DFT results

Within DFT (r2SCAN), Mn4Hg2SeTe5 in Cm is found to have a cell volume per atom of 32.1 Å³ per atom.